Calculated properties

1. aluminum nitride (AlN), point defect Va_Al, charge -1, spin 1, about Cs symmetry, nucleus: N with 3 Al at 1.87 to 1.89 Å, with the most spin, mean of 2 alike: r2SCAN on HSE06 geometries e²Qq/h (¹⁴N) 4.75 MHz, site spin magnetisation (Voronoi-cell integration) 0.725 electrons
2. beta-silicon nitride, point defect Y_Si, charge 0, spin 1/2, about Cs symmetry, nucleus: N with 2 Si at 1.73 Å and 1 Y at 2.17 Å, with the most spin: r2SCAN on HSE06 geometries e²Qq/h (¹⁴N) 4.28 MHz, site spin magnetisation (Voronoi-cell integration) 0.615 electrons
3. gallium nitride (GaN), point defect P_N, charge +1, spin 1/2, about C1 symmetry, nucleus: N with 4 Ga at 1.93 to 1.97 Å, 3.2 Å from the atom with the most spin: DD-PBE0 on HSE06 geometries (remark: the sign means little, as η is near 1) e²Qq/h (¹⁴N) 0.39 MHz